DFT results

ZrO₂, film with its surfaces parallel to the (010) planes, about 10 Å thick, with S for the outermost O by DFT-LDA => E_vac − E_VBM 7.22 eV
YScO₃ (100) surface (space group C2/m), 11.6 Å film by DFT-LDA => E_vac − E_VBM 6.13 eV
ScAlN2 (space group P3m1), (11-20) surface, 10.0 Å film by DFT-LDA => E_vac − E_VBM 4.54 eV
Sb₂S₃ (space group R3̄m), two-dimensional structure, 2 layers by optB88-vdW => E_vac − E_VBM 5.85 eV
ordered Mg₀.₆Zn₀.₄O (010) surface (space group Immm), 6.4 Å film by r2SCAN meta-GGA => E_vac − E_VBM 5.27 eV
AlBN₂ (112̄0) surface (space group R3m), 4.3 Å film by HSE03 => E_vac − E_VBM 5.44 eV
BiCaS₂F (space group P4/nmm), two-dimensional structure, 1 layer by PBE+D3(BJ) => E_vac − E_VBM 4.93 eV
zinc-blende GaN (110) surface, 14.6 Å film by HSE06@PBE => E_vac − E_VBM 6.65 eV [expt.: GaN (P63mc): ionisation energy = 7.5 eV (p-type; sum of electron affinity and band gap)]
ordered Cd₀.₅Hg₀.₅Te (112̄0) surface (space group R3m), 4.7 Å film by DFT (PBE) => E_vac − E_VBM 5.24 eV
ordered Mg₀.₅Zn₀.₅Cl₂ (space group C2/m), two-dimensional structure, 2 layers by PBE+D3(BJ) => E_vac − E_VBM 7.87 eV
chalcopyrite MgSiAs₂ (110) surface, 6.3 Å film by HSEsol => E_vac − E_VBM 5.56 eV
ordered In₀.₅Ga₀.₅S (space group P6₃mc), two-dimensional structure, 1 layer by DFT-LDA (remark: doubtful) => E_vac − E_VBM 6.70 eV
Cu2WP2Cl2, sheet by DFT (PBE) (remark: doubtful) => E_vac − E_VBM 4.55 eV
MoSeTe (space group P3̄m1), two-dimensional structure, 3 layers by DFT-LDA (remark: doubtful) => E_vac − E_VBM 4.37 eV
ordered AlP₀.₂₅As₀.₅Sb₀.₂₅ (112̄0) surface (space group R3m), 8.2 Å film by AM05 => E_vac − E_VBM 4.98 eV
wurtzite AlP (112̄0) surface (space group P6₃mc), 7.7 Å film by PBE+D3 => E_vac − E_VBM 5.76 eV
In₅NAs₄ (112̄0) surface (space group R3m), 6.3 Å film by DFT-LDA => E_vac − E_VBM 5.03 eV
rhombohedral InSe, two-dimensional structure, 2 layers by MS2 => E_vac − E_VBM 5.82 eV
epsilon-In₂S₃ (0001) surface, 6.0 Å film by DFT (PBE) => E_vac − E_VBM 5.95 eV
Al₃P₂As (112̄0) surface (space group P3m1), 3.9 Å film by PBE+D3 => E_vac − E_VBM 5.72 eV
NbScSi₂ (010) surface (space group Pmn2₁), 13.9 Å film by DFT (PBE) => E_vac − E_VBM 2.30 eV
YBi2SbS6 (space group Cm), sheet, 1 layer by HSE06@PBE (remark: doubtful) => E_vac − E_VBM 6.26 eV
Sc4InN5 (space group Immm), (010) surface, 4.6 Å film by DFT (PBE) => E_vac − E_VBM 3.86 eV
karrooite (Ti₂MgO₅) (space group Cmcm), (001) surface plane, 10.0 Å film by revTPSS => E_vac − E_VBM 6.04 eV
ZrSiSe (space group P4/nmm), (100) surface, 7.2 Å film by DFT (PBE) => E_vac − E_VBM 4.72 eV
ScSbTe₃, two-dimensional structure by DFT (PBE) (remark: doubtful) => E_vac − E_VBM 4.59 eV
cubic double perovskite TaYBa₂O₆ (110) surface, 6.0 Å film by r2SCAN meta-GGA => E_vac − E_VBM 5.16 eV
ordered Mg₀.₅Zn₀.₅O (112̄0) surface (space group P3m1), 8.2 Å film by DFT (PBEsol) => E_vac − E_VBM 5.84 eV
Ge5Si2C (space group P3m1), (11-20) surface, 7.5 Å film by r2SCAN meta-GGA => E_vac − E_VBM 5.10 eV
Al₄GeO₈ (001) surface (space group C2/m), 7.6 Å film by DFT (PBE) => E_vac − E_VBM 6.63 eV
NaAgO (space group F-43m), (110) surface, 3.9 Å film by DFT (PBEsol) => E_vac − E_VBM 4.80 eV
WS₂, Te atom occupying a S lattice site (Te_S) in a sheet, 1 in 24 by HSE06 hybrid DFT (remark: doubtful) => E_vac − E_VBM 6.14 eV